{"compound": "HBr/TiO2-terminated tetragonal SrTiO3(001) (clean)", "system": "undissociated, 0.83 molecules/nm²", "method": "HSE06-D3//r2SCAN+rVV10", "remark": "not checked against measurements; the real surface's reconstruction is left out; at best metastable, as a reacted form is lower in r2SCAN+rVV10", "adsorbate binding energy Eb (more negative = stronger binding) [eV]": -0.46}
{"compound": "CH3CH(CH3)OH adsorbed on CH2CHCHCH2-precovered Mo(110) with 1.8 CH2CHCHCH2 per nm²", "system": "in-plane cell area 1.12 nm²", "method": "RPBE//rev-vdW-DF2", "remark": "the same calculation in rev-vdW-DF2 missed its lab check on clean surfaces; the layer has a lower arrangement that the search missed", "adsorption energy ΔE_ads (exothermic negative) [eV]": 0.18, "weakening of adsorption relative to the clean surface (positive if weaker) [eV]": 0.31}
{"compound": "InMe3 adsorbed on hydroxylated α-Al2O3(0001), with 5.1 terminal OH and 5.1 bridging OH per nm²", "system": "undissociated, 0.73 molecules/nm²", "method": "HSE06-D3//r2SCAN+rVV10", "remark": "not checked against measurements; partly dissociated, with a bond stretched by over 18%; a bond of the surface opens", "adsorbate binding energy Eb (more negative = stronger binding) [eV]": -1.08}
{"compound": "Zr(NMe2)4 adsorbed on a free monolayer of WS2", "system": "undissociated, 0.72 molecules/nm²", "method": "RPBE-D3//r2SCAN+rVV10", "remark": "not checked against measurements", "adsorbate binding energy Eb (more negative = stronger binding) [eV]": -0.86}
{"compound": "HNMe2 adsorbed on GaN(0001), with three F for every four top Ga atoms", "system": "undissociated, 0.95 molecules/nm²", "method": "RPBE-D3//r2SCAN+rVV10", "remark": "not checked against measurements; the slab has an unscreened polarization field; a bond of the surface opens", "adsorbate binding energy Eb (more negative = stronger binding) [eV]": -2.14}
{"compound": "CF4 on the (111) face of fluorinated bixbyite Y2O3 with 3.1 bridging F/nm²", "system": "undissociated, 0.52 molecules/nm²", "method": "RPBE-D3//r2SCAN+rVV10", "remark": "not checked against measurements", "adsorbate binding energy Eb (more negative = stronger binding) [eV]": -0.18}
{"compound": "hexafluoroacetylacetone (enol) adsorbed on Ge(100)-(2×1), with one OH and one H on each dimer, and every OH on the same side of the row", "system": "coverage 0.78 per nm², intact", "method": "r2SCAN+rVV10", "remark": "not checked against measurements; at best metastable, as a reacted form is lower in r2SCAN+rVV10", "adsorbate binding energy Eb (more negative = stronger binding) [eV]": -0.70}
{"compound": "Pt(MeCp)Me3 adsorbed on bare β-Si3N4(0001)", "system": "undissociated, 0.67 molecules/nm²", "method": "RPBE-D3//r2SCAN+rVV10", "remark": "not checked against measurements; partly dissociated, with a bond stretched by over 18%; the surface is metastable, as it has a lower form; at best metastable, as a reacted form is lower in r2SCAN+rVV10", "adsorbate binding energy Eb (more negative = stronger binding) [eV]": -2.13}
{"compound": "Al(CH3)3 adsorbed on Al-terminated RuAl(100) carrying 2.5 preadsorbed C2H5C5H4 per nm²", "system": "in-plane cell area 1.61 nm²", "method": "rev-vdW-DF2", "remark": "this method missed its lab check on clean surfaces", "adsorption energy ΔE_ads (exothermic negative) [eV]": -0.69}